1. CeSb [Fm-3m], (110) surface, 13.3 Å film: PBEsol surface energy 1.15 J/m²
2. (110) RuTa5 surface [C2/m], 9.2 Å thick: PBEsol surface energy 3.14 J/m²
3. (10-11) Ni6TiGe6 surface [P6/mmm], 7.5 Å thick: LDA (remark: doubtful: it includes the strain energy of another functional's geometry) surface energy 1.66 J/m²
4. (10-10) Fe3Cr3GeAs2 surface [P-62m], 10.2 Å thick: PBEsol surface energy 2.12 J/m²